Simulation summary

lead tin selenide (Pb5SnSe6) in P-3m1, No. 164, (11-20) plane strained biaxially by +1%; DFT (PBEsol); volume: 28.4 Å³ per atom
Cu2CdSiS4 in Pmn21; HSE12; onset of strong absorption (10 per μm): 4.205 eV; reflectance at 589 nm: 18.59 %; refractive index at 589 nm: 2.516; extinction coefficient at 589 nm: 0.000; refractive index at 193 nm: 2.719; extinction coefficient at 193 nm: 1.189
barium zinc oxide (BaZn7O8) in P3m1, No. 156; DFT (PBEsol); volume: 13.0 Å³ per atom
lead zinc sulfide (PbZnS2) in I-42d, No. 122; GW (G0W0 from r2SCAN); theoretical smallest direct gap: 1.987 eV
C16H11ClO in P1, No. 1; r2SCAN+D3(BJ); theoretical smallest direct gap: 2.378 eV
nickel telluride (Ni2Te) in Cmcm, No. 63; DFT (LDA); density of states within about 0.2 eV of the Fermi level: 1.272 states/eV per atom
hafnium titanium selenide (HfTi2Se6) in C2/m, No. 12; vdW-DF-cx; theoretical band gap: 0.00 eV
Fe2Co2Al3Si in P4/mmm, +2% uniaxial strain along [001]; MS-PBEl; magnetic moment: 0.20 μB per atom
TiNi3SiGe in P-6m2; DFT (r2SCAN); reflectance at 589 nm: 45.25 %; refractive index at 589 nm: 3.273; extinction coefficient at 589 nm: 2.378; refractive index at 193 nm: 1.858; extinction coefficient at 193 nm: 2.362
intermetallic Mg2PdCu3 in R-3m, No. 166, at the lattice parameters of Mg2NiCu3; DFT (r2SCAN); mean distance to the nearest neighbour: 2.571 Å; mean distance from the Pd site to its 6 nearest neighbours: 2.455 Å
zirconium niobium iodide (ZrNbI6) in P-31m, No. 162; PBEsol+DMFT (remark: doubtful: the result may owe much to the strain of another method's geometry); largest lasting moment of a d shell in the paramagnet: 1.480 μB; largest instantaneous moment of a d shell: 2.060 μB; mass enhancement of the quasiparticles: 2.554
Pt5NiGe3 in Amm2; DFT (PBEsol); volume: 14.7 Å³ per atom